Computed values

* Ta12MoO33 (C2), neutral O vacancy, site 2b at 0 -0.0 0.5, O-rich: r2SCAN energy of formation 4.99 eV